amorphous InZnO_x (In/Zn = 1/2), Zn atom (bonded to 4 O at 1.93 to 2.13 Å), quenched sample no. 5, free of defects / LAK on r²SCAN geometries (remark: such values missed their lab check; a learned potential made the glass) / quadrupole coupling C_Q of ⁶⁷Zn: 25.3 MHz